Calculated properties

Within transition-state theory on rev-vdW-DF2//r²SCAN+rVV10, the reaction Hf(NMe2)4 → HfC8H24N4(H)* (in which the surface's O-H bond parts, with what it took from the surface in brackets; Hf(NMe2)4 = tetrakis(dimethylamido)hafnium) at a full inhibitor layer of butanethiol (bound by BuSH + OH* → C4H9S* + H2O; 3.3 per nm²) on a-HfO2 with an OH site density of 6.7 sites/nm² (1.19 nm² cell, gas at 10 Pa) (remark: not checked against measurements; one patch of a glass that a learned potential made; the product can fall back, so it assumes a further step that takes 1 s; with estimated vibrations) is found to have a log10 of the net rate per site in s⁻¹, ignoring competing reactions (150 °C) of -6.0, a log10 of the net rate per site in s⁻¹, ignoring competing reactions (250 °C) of -8.8 and a log10 of the net rate per site in s⁻¹, ignoring competing reactions (350 °C) of -10.8.
BO adsorbed on Si-terminated Mo3Si(110) was studied in r²SCAN+rVV10//rev-vdW-DF2 (remark: the same calculation in rev-vdW-DF2 missed its lab check), where its formation energy (against BH3(g), H2O(g) and H2(g)) equals -1.86 eV.
Within ωB97X-D3(BJ), gaseous SnH2(SiH3)⁺ (singlet, cation of: dihydrido(silyl)tin) is found to have a Hirshfeld charge on the Sn atom of 0.75 e, a Hirshfeld charge on each lone H on the central Sn of -0.02 e and a Hirshfeld charge on the silyl ligand of 0.28 e.
An O atom (bonded to 3 Ga; 2.74 Å from the defect) at an O vacancy (charge 0; the missing O was bonded to 2 Ga and 1 Zn; nearest metals Ga at 1.5 Å, Ga at 1.7 Å, Zn at 2.2 Å, Ga at 3.2 Å and Ga at 3.3 Å) in Ga-Zn-O in the amorphous phase (Ga:Zn at. ratio 2:1) was studied in HSE06 on r²SCAN geometries (remark: such values missed their lab check; a learned potential made the glass), where its quadrupole coupling C_Q of ¹⁷O equals 5.72 MHz.
Within LAK on r²SCAN geometries, an O atom (bonded to 3 In and 1 Zn; 2.64 Å from the defect) at an O vacancy holding one H (charge +1; as H on metal; the missing O was bonded to 3 In and 1 Zn; nearest metals Zn at 1.9 Å, In at 2.1 Å, In at 2.2 Å, In at 2.4 Å and In at 3.6 Å) in amorphous InGaZnO_x (In/Ga/Zn molar ratio 4/1/1) (remark: such values missed their lab check; a learned potential made the glass) is found to have a quadrupole coupling C_Q of ¹⁷O of 4.65 MHz.
LiBi [P4/mmm] (r2SCAN structure) was studied in DFT-HSE06, where its ballistic conductance per area (across the (001) plane) equals 0.423 ×10¹⁵ S/m², its ballistic conductance per area (across the (100) plane) equals 0.756 ×10¹⁵ S/m², its ballistic conductance per area (across the (110) plane) equals 0.853 ×10¹⁵ S/m², its ballistic conductance per area (across the (101) plane) equals 0.698 ×10¹⁵ S/m² and its ballistic conductance per area (across the (111) plane) equals 0.820 ×10¹⁵ S/m².
the aqueous cleavage of the Si-O bond of Si(OSiH3)(OH)2-OSiH3 (a cluster model of SiO2) by water (helped by F⁻) (3 further explicit waters, etchant at 1 mol/L, associative path) was studied in r²SCAN-D4/SMD//B3LYP-D4 (remark: this method missed its lab check), where its Gibbs energy barrier at 25 °C (largest rise from the reactants or any minimum reached first) equals 63.4 kJ/mol and its log10 of the Eyring rate per bond in s⁻¹ (25 °C, 1 mol/L of etchant) equals 1.7.
a 3-atom niobium nucleus on the surface of monolayer MoS2 (lowest form found, unreacted with the surface) was studied in r²SCAN+rVV10 (remark: this method missed its lab check; rests on an intact structure that is metastable against reacting with the surface), where its binding energy per atom against isolated adatoms (positive if bound) equals 1.51 eV, its energy to detach one atom as an isolated adatom equals 2.73 eV, its energy per atom relative to the bulk metal equals 2.62 eV and its binding energy per atom against free atoms (positive if bound) equals 4.14 eV.
Within r²SCAN+rVV10//rev-vdW-DF2, the elementary step MoOCl3* → MoCl3* + O* on β-Mo2N(001) (Mo/N termination) (remark: the same calculation in rev-vdW-DF2 missed its lab check; it probably has a faster way to split) is found to have an activation barrier from the adsorbed reactant of 1.79 eV and an energy of the transition state relative to the gas-phase reactant of -4.29 eV.
The reaction F(g) → F(surface) on originally adsorbate-free Si(100) with buckled dimer rows in p(2×2) order, with 3.4 F nm⁻² added by adsorption (1.18 nm² cell) was studied in r²SCAN+rVV10 (remark: this method missed its lab check on metals), where its mean reaction energy (from zero up to this coverage) equals -5.73 eV.
The etch step (*O)HfF3 + HF(g) + H2O(g) → *OH + HfF4(g) + H2O(g) (HF breaking the last Hf-O back bond, with H2O as the proton's relay; once the site has reacted with 2 HF; Hf in place of the reacting Si atom; the site also has a dative bond to *OH) on single-silanol-terminated (101) surface of α-cristobalite SiO2 with a hydroxyl density of 4.9 nm⁻² (1.63 nm² cell) was studied in RPBE//r²SCAN+rVV10 (remark: not checked against measurements; a lower adsorbed state, with the proton already passed, may exist; the reference surface relaxed to a lower form), where its co-adsorption energy of both molecules before reaction (negative if bound) equals -0.69 eV.
Y-doped wurtzite GaN with Y on 8.33% of cation sites ((0001) film at 0% biaxial strain, one quasi-random Ga44Y4N48 cell) was studied in r²SCAN+rVV10, where its mean Born effective charge of Ga (perpendicular to c) equals 2.65 e, its mean Born effective charge of Ga (along c) equals 2.78 e, its mean Born effective charge of Y (perpendicular to c) equals 3.21 e, its mean Born effective charge of Y (along c) equals 3.47 e, its mean Born effective charge of N (perpendicular to c) equals -2.70 e and its mean Born effective charge of N (along c) equals -2.83 e.
Within r²SCAN+rVV10, the reaction SiH2Cl2(g) → SiH2Cl* + Cl* (dissociative adsorption; SiH2Cl goes to the N atom and Cl to the Ga atom) at two bonded surface atoms (bare Ga and bare N) on clean (11-20) surface of GaN (1.14 nm² cell) is found to have a length of the new Si-N bond in the product of 1.71 Å and a length of the new Cl-Ga bond in the product of 2.18 Å.
lone yttrium adatom on suspended monolayer 1H-MoSe2 with a molybdenum monovacancy was studied in rev-vdW-DF2 on r²SCAN+rVV10 geometries (remark: not checked against measurements; a trap on the path costs more to leave; leaving the opening costs more), where its barrier to pass through the sheet from where it lands equals 0.19 eV.
Within RPBE ΔSCF on r²SCAN+rVV10 geometries, a Nb atom (bonded to 5 Cl, and to 3 Rh of the surface) of intact adsorbed NbCl5 on bare Rh(111) surface (coverage 1.01 per nm²) (remark: not checked against measurements; at best metastable, as a reacted form is lower; less sure for a transition metal in a compound) is found to have a core-level Nb 3d5/2 binding-energy shift (relative to Nb bonded to 5 Cl in gaseous NbCl5, after adding the adsorbate-free surface's work function) of -4.78 eV.
The removal of one surface atom as CO(g) on initially bare diamond(100), with symmetric dimers (2×1), after adsorbing 1.0 O per nm² (1.01 nm² cell) was studied in HSE06//r²SCAN+rVV10 (remark: not checked against measurements; an upper bound; r2SCAN+rVV10's magnetism here may be an artefact), where its removal energy (at the easiest site found, with any ligands taken from the surface) equals 4.23 eV.